First-principles data

| crystal | symmetry | system | method | remark | result |
|---|---|---|---|---|---|
| β-Si3N4(0001) (6.0 NH2/nm², 6.0 NH/nm²) | - | Si atom (in H5N2Si; bonded to 2 H and N, and to N of the surface) of the adsorbed product of the step N-SiH2Cl* + N2H4 → N-SiH2(NHNH2)* + HCl (earlier: SiH2Cl2 binds at N-H and loses Cl as HCl), adsorbate coverage of 0.67 per nm² | PBEsol ΔSCF on r²SCAN+rVV10 geometries | not checked against measurements; the product may have lower forms | Si 2p3/2 binding energy shift with respect to Si bound to 2 H and 2 Cl atoms in gaseous SiH2Cl2 -3.61 eV |
| the gas-phase oxidative addition Ir(hfac)(CO) + CH3CH2I → Ir(C2H5)(hfac)I(CO) | - | hfac: hexafluoroacetylacetonate | transition-state theory with Eckart tunneling on PW6B95-D3(BJ)//ωB97X-D3(BJ) | the same calculation in ωB97M-V missed its lab check on rates; overstated, as the saddle lies below the reactants; may be far slower at low pressure; backside and radical paths weren't searched | log₁₀ of the second-order rate constant (cm³ molecule⁻¹ s⁻¹) in the infinite-pressure limit at 100 °C -9.7; log₁₀ of the second-order rate constant (cm³ molecule⁻¹ s⁻¹) in the infinite-pressure limit at 200 °C -9.6; log₁₀ of the second-order rate constant (cm³ molecule⁻¹ s⁻¹) in the infinite-pressure limit at 300 °C -9.8; log₁₀ of the second-order rate constant (cm³ molecule⁻¹ s⁻¹) in the infinite-pressure limit at 400 °C -10.3 |
| the aqueous cleavage of the Zn-Se bond of Zn(OH)(H2O)2-SeH (a cluster model of ZnSe) by HCl | - | 3 further explicit waters, etchant at 1 mol/L, its parts already together, a path on which the metal first binds the new group | LC-ωPBE-D3(BJ)/SMD//B3LYP-D4 | this method missed its lab check; includes the metal's uptake of water; the metal may hold too few waters | Gibbs free energy of association of the separated reactants into the reactant complex at 25 °C -61.0 kJ mol⁻¹; ΔG_TS1 relative to the sum of the isolated reactants (Zn–Cl bond making, T = 25 °C) -38.2 kJ mol⁻¹; Gibbs free energy of the intermediate (bond intact, new non-water ligand on the metal) relative to the separated reactants at 25 °C -76.6 kJ mol⁻¹; ΔG‡(TS2) with respect to the separated reactants for Zn–Se bond scission at 25 °C -19.5 kJ mol⁻¹; Gibbs free energy of the product complex relative to the separated reactants at 25 °C -29.0 kJ mol⁻¹ |
| F diffusion along the coincidence interface of Rh(111) with bcc Ta(110) | - | 6:5 interface supercell, azimuthal rotation 19.5°, misfit strain of -0.4% and -2.4% taken up by Ta | RPBE | the same calculation in r2SCAN missed its lab check; an idealized interface; metastable, as the host can rebuild around the defect | diffusion activation energy along [1-21], including any defect formation 1.88 eV |
| Nb5/Ta(110) | - | lowest-lying isomer found, unreacted with the support | r²SCAN+rVV10 | this method missed its lab check | binding energy per atom relative to isolated adatoms (positive = bound) 0.56 eV; binding energy of one atom to the rest of the adsorbed cluster, relative to an isolated adatom (positive if bound) 0.76 eV; energy per metal atom referenced to the bulk phase of the metal 0.39 eV; binding energy per atom relative to free atoms (positive = bound) 6.37 eV; energy cost of dividing into two surface-bound clusters with 3 and 2 atoms 0.99 eV |
| initially clean W(110) surface with F at a coverage of 4.7 × 10¹⁴ cm⁻² | - | recoil ejection of WF from the surface, kick along the outward normal to the entire WF group with the ligands it shares with neighbours, 10 W–W, 1 W–F and 1 F–W surface bonds, W 1.52 Å beneath the top atom, cell area 0.85 nm², 0 K | DFT-r2SCAN | this method missed its lab check on differences between elements' cohesive energies | frozen-fragment dissociation energy for loss of neutral WF 9.85 eV |
| C on Si's site with added F near the interface of SiO2 on the polar faces of 4H-SiC | - | 5.8 Å into the 4H-SiC from interface 1, the Si face, (0001), of 4H-SiC against SiO2 | HISS | one site in one model; includes a wider rearrangement of the stack; the same calculation in HSE06 missed its lab check | ε(+3/+1) − E_VBM, 4H-SiC 1.20 eV |
| hydroxylated m-ZrO2(-111) slab with 4.5 bridge-bonded OH per nm² of surface | - | surface Zr atom (bonded to 6 O, and to N of the adsorbate; 1.4 Å below the adsorbate-free surface's top heavy atom; one of 2 alike) beside intact adsorbed Ti(NMe2)4, adsorbate coverage of 0.75 per nm² | HSE06 ΔSCF on r²SCAN+rVV10 geometries | its lab check passed, but had no case like this; its calibration, in a metal, may not carry over; a bond of the surface opens; less sure for a transition metal in a compound | BE(Zr 3d5/2) relative to E_vac of the surface prior to adsorption (single-line experimental calibration) 185.84 eV |
| conversion of adsorbed HCOOH to adsorbed CHOH plus adsorbed oxygen on Ru(10-15) covered beforehand by 2.2 TMM per nm² | - | 1.35 nm² cell, tmm: trimethylenemethane | RPBE//rev-vdW-DF2 | not checked against measurements; the layer rearranges into a lower form than its reference; an adsorbed state may be short-lived; the layer has a lower arrangement that the search missed; the search may have missed a lower arrangement of the layer | reaction energy for separately adsorbed reactants and products -0.67 eV |
| the gas-phase oxidative addition Ru(cymene) + HF → RuH(cymene)F | - | cymene: p-cymene | ωB97M-V//ωB97X-D3(BJ) (ωB97X-V for some structures) | this method missed its lab check on activation energies; one step's saddle wasn't found in DFT | enthalpy change at 298 K from the separated reactants to the singlet activated complex of step 2 of 2 29.4 kJ mol⁻¹ |
| ScAl | Pm-3m | Ag diffusion via vacancies, substitutional on the Sc site, paired with V_Sc | PBEsol on r²SCAN geometries | not checked against measurements; the whole cell distorts, so it may depend on the cell's size; an upper bound; activation energies built on it missed their lab check | activation energy for migration in three dimensions 1.65 eV; highest saddle-point energy for solute jumps, relative to the most stable solute–vacancy pair 1.51 eV |
| Fe (iron) | Im-3m | Cl–vacancy complex, spin-polarized, FM order | r²SCAN on rescaled RPBE geometries | not checked against measurements; the small cell strains the interstitial, raising its energy; this functional tends to overestimate metals' moments | log₁₀(N_vac/N_host) for a trapped Cl fraction of 0.5 at T = 100 °C -59.5; log₁₀(N_vac/N_host) for a trapped Cl fraction of 0.5 at T = 400 °C -33.8; log₁₀(N_vac/N_host) for a trapped Cl fraction of 0.5 at T = 800 °C -21.9 |
| (001)-oriented ferroelectric PbZr0.5Ti0.5O3 film (P4mm) sandwiched between short-circuited TiC(001) electrodes | - | 16 cation planes thick, ending in (Zr,Ti)O2 below and PbO above, ordered alloy, rock-salt TiC strained to fit the film, abrupt single-domain model, polarized away from the top interface, at the interface that the polarization points away from | r²SCAN+rVV10 | not checked against measurements; the electrode is strained by up to 7.7% | d_int (last cation plane of the film to first plane of the electrode) 2.78 Å; buckling of the interfacial electrode plane 0.96 Å; area-normalized Bader charge of the adjacent half-electrode 2.35 e/nm²; avg. Bader charge, outermost film O -1.27 e; largest outward offset of the film's O from its terminal cation layer 0.43 Å |
| HfZrO4 (HZO) | Pc | C-C pair (C_{O}–C_{O}), polar orthorhombic phase, Hf and Zr in alternate (001) planes, charge +1, spin 1/2, on the O site with 2 Hf and 2 Zr at a mean 2.19 Å and the O site with 2 Hf and 2 Zr at a mean 2.19 Å, about C1 symmetry, nucleus: Hf with 6 O at 2.03 to 2.26 Å and 1 C at 2.43 Å, 2.43 Å from the atom with the most spin | r²SCAN on HSE06 geometries | hardly checked against measurements for such a metal; this charge is never the stable one; the isotropic part lacks core polarization | isotropic hyperfine coupling constant of ¹⁷⁷Hf -14.5 MHz; ¹⁷⁷Hf dipolar HFC A_dip (A∥ = A_iso + 2A_dip) -0.54 MHz |
| Al/Ru-terminated RuAl(110) with adsorbed CH3CHCH | - | - | RPBE//rev-vdW-DF2 | the same calculation in rev-vdW-DF2 missed its lab check; some starts fell apart, so it may be short-lived | formation energy (reference species: CH4(g), H2(g)) 2.91 eV |
| dried amorphous SiO2, with strained, exposed Si and 1.4 free OH per nm² | - | surface Si atom (bonded to 4 O, and to N of the adsorbate; 1.4 Å below the adsorbate-free surface's top heavy atom) beside intact adsorbed SiH(NMe2)3, coverage 0.69 per nm² | r²SCAN on r²SCAN+rVV10 geometries | one small patch, and a learned potential made the glass; the surface is metastable, as it has a lower form; at best metastable, as a reacted form is lower | Bader effective charge of silicon in the ground state 3.20 e; atoms-in-molecules (AIM) charge on Si with the core vacancy present and its charge counted 3.21 e |
| amorphous Ga-Zn oxide (Ga:Zn = 1:5) | - | O atom (neighbours Zn at 1.95 Å (which has 4 O), Zn at 1.97 Å (4 O), Zn at 2.00 Å (4 O), Zn at 2.14 Å (4 O)), defect-free, quenched sample 5 | DFT-r2SCAN | not checked against measurements; a learned potential made the glass | initial-state ΔBE(O 1s) vs. the O mean in the defect-free film 0.03 eV |
| product-side complex of the vapor-phase ligand exchange TaBr5 + Al(N(CH3)2)3 → Ta(N(CH3)2)Br4 + Al(N(CH3)2)2Br | - | in the singlet electronic state | PBE0-D3(BJ)//ωB97X-D3(BJ) | not checked against measurements | 298 K enthalpy referenced to the isolated reactants -210.6 kJ mol⁻¹ |
| monoclinic hafnium oxide | P2_1/c | Li-La pair (Li_{i}–La_{Hf}), charge 0, atom: Li with 4 O at 1.82 to 1.99 Å and 4 Hf at 2.50 to 2.82 Å, part of the defect | HSE06 ΔSCF on r²SCAN geometries | such values missed their lab check, which had only other elements | Li 1s core-level binding energy shift relative to substitutional Li on the Hf site in charge state -3 0.77 eV |
| WC-type tantalum nitride | - | vacancy-Ag pair (v_{Ta}–Ag_{Ta}), ground-state configuration along the migration path | RPBE | not checked against measurements | lowest principal value of the force dipole tensor (positive when it dilates the crystal) -18.8 eV; intermediate eigenvalue of the elastic dipole tensor (positive for lattice expansion) 5.7 eV; elastic dipole tensor, max. principal value (> 0 for expansion) 6.4 eV |
| Si(100)-(2×1), with one F on each dimer atom | - | Si atom (in H8NSi3; bonded to 3 H and N; one of 2 alike) of reacted trisilylamine (split into FH8NSi3 (with F from the slab, with no bond to the surface) and H (on Si)), coverage 0.85 per nm² | r²SCAN ΔSCF on r²SCAN+rVV10 geometries | its lab check passed, but had no case like this; other products may be lower | BE(Si 2p3/2) relative to E_vac of the surface prior to adsorption (single-line experimental calibration) 106.84 eV; Si 2p3/2 binding energy shift relative to the substrate peak 1.30 eV; initial-state part of BE(Si 2p3/2) − BE(substrate Si 2p3/2) -0.80 eV; screening component of the substrate-referenced silicon 2p3/2 binding-energy shift 2.10 eV |
| TS3, acid (H3O⁺) hydrolysis of the Si-N bond of Si(NH2)2(OH)-NHSiH3 (SiN_x cluster), aq. | - | 1 further explicit water, etchant at 1 mol/L, associative path; at this point: 2 H transfers | B3LYP-D4/C-PCM | - | silicon–nitrogen separation along the bond to the leaving group 1.902 Å; magnitude of the imaginary vibrational frequency 328 cm^-1 |
| amorphous In-Ga mixed oxide with a molar In-to-Ga ratio of 2:1 | - | In atom (bonded to 5 O; 2.91 Å from the defect) at interstitial H (charge -1; as H on metal; nearest metals Ga at 1.7 Å, In at 1.9 Å, In at 2.9 Å, In at 3.2 Å and Ga at 3.6 Å) | LAK on r²SCAN geometries | such values missed their lab check, which had only other elements; a learned potential made the glass; usually not the lowest form at this charge | QCC C_Q for In-115 153 MHz |
| rutile GeO2 (P42/mnm) with a 4.17% Si fraction on the Ge sublattice (1.5×10²¹ cm⁻³) | - | periodic neutral impurities, r2SCAN lattice of the undoped host, spin-orbit coupling neglected | LAK on r²SCAN geometries | the same calculation in HSE06 missed its lab check | computed bandgap shift upon doping, measured between the host-like band edges -0.007 eV |
| the gas-phase ligand exchange WO2Cl2 + SiH(CH3)3 → WH(O)2Cl + SiCl(CH3)3 | - | - | ωB97X-D3(BJ) | - | reacting W-Cl bond length in reactant 1 2.25 Å; first-reactant Mayer bond order for the W–Cl bond that undergoes reaction 1.09; q_Hirshfeld(W) in the first reactant 0.78 e; separation between the Si and H atoms of the second reactant's reacting bond 1.49 Å; Mayer bond order (MBO) of the reactive Si–H bond in the second reactant 0.94; Hirshfeld charge on Si in the second reactant 0.36 e |
| alpha-Al2O3 | R-3c | F on O's site next to interstitial H, net spin 1 μB at charge +1 and 0 μB at charge 0 | DD-r²SCAN | one charge is never the lowest (negative U); such values missed their lab check | ΔE_rel at q = +1, initial geometry q = 0 3.26 eV; ΔE_rel at q = 0, initial geometry q = +1 2.87 eV |
| cleavage of chlorine from surface-bound SiBrCl, with SiBr and Cl both staying adsorbed, on Mo5Si3(110) terminated by silicon | - | - | harmonic transition-state theory on rev-vdW-DF2 | this method missed its lab check on barriers | log10(kf/s⁻¹) at 200 °C 4.5; log10(kf/s⁻¹) at 300 °C 5.9; log10(kf/s⁻¹) at 400 °C 6.9; log10 of the backward rate constant in site⁻¹ s⁻¹ at 300 °C and unit coverages 3.1 |
| a free-standing (111) film of 6 cation layers cut from monoclinic (P21/c) Hf0.5Zr0.5O2 | - | Hf and Zr in alternate planes, bare, doped with 2 La for Hf and 1 O vacancy per 49 Å² cell, dopants in the second cation layer | LDA on r²SCAN+rVV10 geometries | the same calculation in r2SCAN+rVV10 missed its lab check | E_seg vs. slab center (negative favors segregation) -0.750 eV per La |
| gaseous ScH(iPr)2 | - | name: hydridodiisopropylscandium | G0W0@ωB97X-D3(BJ)//ωB97X-D3(BJ) | not checked against measurements | vertical ionization energy from occupied level 7 (counted from the HOMO, degenerate levels as one) 14.5 eV; vertical ionization energy from occupied level 8 (counted from the HOMO, degenerate levels as one) 14.9 eV; vertical ionization energy from occupied level 9 (counted from the HOMO, degenerate levels as one) 15.2 eV; vertical ionization energy from occupied level 10 (counted from the HOMO, degenerate levels as one) 15.6 eV; vertical ionization energy from occupied level 11 (counted from the HOMO, degenerate levels as one) 18.7 eV; vertical ionization energy from occupied level 12 (counted from the HOMO, degenerate levels as one) 22.6 eV |
| cubic indium phosphide | F-43m | C-C pair (C_{P}–C_{P}), charge +1, spin 1/2, about Cs symmetry, nucleus: P with 4 In at 2.54 to 2.61 Å, 4.88 Å from the atom with the most spin, mean of 2 alike | DFT-HSE06 | this charge is never the stable one; the isotropic part lacks core polarization | smallest-magnitude principal value of the ³¹P hyperfine tensor 74.5 MHz; median-magnitude eigenvalue of A(³¹P) 75.7 MHz; ³¹P principal hyperfine coupling constant (largest in magnitude) 102 MHz |
| an N vacancy near the interface of Al2O3 on Al0.25Ga0.75N(0001) | - | 6.1 Å into the Al0.25Ga0.75N from interface 2, the N face, (000-1), of Al0.25Ga0.75N against Al2O3, at a site bonded to 1 Al + 3 Ga | DFT-r2SCAN | one site in one model; one charge is only metastable; the same calculation in HSE06 missed its lab check | (0/-1) charge transition level above the VBM of Al0.25Ga0.75N 2.90 eV |
| hydroxylated rutile SnO2(110) with 4.7 terminal and 4.7 bridging OH groups per nm² | - | reaction O-H* + InMe3 → O-InMe2* + CH4 (first ligand exchange), 1.29 nm² slab cell | rev-vdW-DF2//r²SCAN+rVV10 | not checked against measurements; other bonds change too; sensitive to the slab's thickness | reaction energy with both reactants and products at infinite separation -1.93 eV; reaction energy ΔE, separated reactants → adsorbed products (before desorption) -2.08 eV; energy needed to release the adsorbed product into the gas phase 0.15 eV |